{"compound": "BaSn₂Bi₂", "space_group": "R3̄m", "method": "r2SCAN+rVV10", "E_f [eV atom⁻¹]": -0.42}
{"compound": "Mn₂RhN", "space_group": "R3m", "method": "r2SCAN", "E_f [eV atom⁻¹]": -0.45}
{"compound": "Ga₃Al₄", "space_group": "Immm", "method": "r2SCAN", "E_f [eV atom⁻¹]": 0.08}
{"compound": "W₂OF₈", "space_group": "P1", "method": "r2SCAN+U+rVV10", "E_f [eV atom⁻¹]": -2.64}
{"compound": "RbWO₂F₃", "space_group": "Imma", "method": "r2SCAN", "E_f [eV atom⁻¹]": -2.79}
{"compound": "Rb₃LaPu₂O₉", "space_group": "P3m1", "method": "r2SCAN", "E_f [eV atom⁻¹]": -2.69}
{"compound": "CdPdRh₂O₆", "space_group": "Cmmm", "method": "r2SCAN", "E_f [eV atom⁻¹]": -0.95}
{"compound": "SrPt₂Ga", "space_group": "R3̄m", "method": "r2SCAN", "E_f [eV atom⁻¹]": -0.94}
{"compound": "MnPdS₄", "space_group": "Imma", "method": "r2SCAN", "E_f [eV atom⁻¹]": -0.50}
{"compound": "La3AgIn", "space_group": "Cmcm", "method": "r2SCAN", "E_f [eV atom⁻¹]": -0.36}
{"compound": "Fr₅ClF₄", "space_group": "C2/m", "method": "r2SCAN+rVV10", "E_f [eV atom⁻¹]": -2.68}
{"compound": "NaRuO₂F₂", "space_group": "P2₁/c", "method": "r2SCAN", "E_f [eV atom⁻¹]": -1.93}
{"compound": "C₃₂H₂₄Br₄N₈O₁₀Zn", "space_group": "P1̄", "method": "r2SCAN+rVV10", "E_f [eV atom⁻¹]": -0.24}
{"compound": "La2TiIr4Si3", "space_group": "P-4m2", "method": "r2SCAN", "E_f [eV atom⁻¹]": -1.09}
{"compound": "AuGe₅Se₄", "space_group": "I4/mmm", "method": "r2SCAN", "E_f [eV atom⁻¹]": -0.07}
{"compound": "MgCrAu₁₄", "space_group": "P4/mmm", "method": "r2SCAN", "E_f [eV atom⁻¹]": -0.12}
{"compound": "V₃Ru", "space_group": "Fm3̄m", "method": "r2SCAN", "E_f [eV atom⁻¹]": -0.32}
{"compound": "V₃Ni₄Ga₂", "space_group": "P3̄m1", "method": "r2SCAN", "E_f [eV atom⁻¹]": -0.28}
{"compound": "FeCuZn4", "space_group": "C2/m", "method": "r2SCAN", "E_f [eV atom⁻¹]": -0.01}
{"compound": "YCu₃As₂", "space_group": "P3̄m1", "method": "r2SCAN", "E_f [eV atom⁻¹]": -0.56}
{"compound": "C6H2O2N2Cl2", "space_group": "P-1", "method": "r2SCAN+rVV10", "E_f [eV atom⁻¹]": 0.05}
{"compound": "Y₆CoIr", "space_group": "Pmc2₁", "method": "r2SCAN", "E_f [eV atom⁻¹]": -0.31}
{"compound": "CsPdGaF6", "space_group": "P312", "method": "r2SCAN", "E_f [eV atom⁻¹]": -2.46}
{"compound": "RbCuPuS₃", "space_group": "Cmcm", "method": "r2SCAN+rVV10", "E_f [eV atom⁻¹]": -1.50}